In the lab, GdSi (Pnma) shows a density of 6.976 g/cm³ (X-ray). r2SCAN meta-GGA predicts that GdSi (gadolinium monosilicide) (space group Pnma) has a shear modulus of 65.0 GPa, a Young's modulus of 157 GPa, a Poisson ratio of 0.21, a density of 6.89 g/cm³, a hydrostatic bulk modulus of 88.7 GPa and a universal anisotropy index of 0.21.

r2SCAN meta-GGA gives In3CuY4 (space group P4/mmm) an electrons per atom (filled shells, In 5p) of 2.3 and a band centre from the Fermi level (filled shells, In 5p) of -2.16 eV.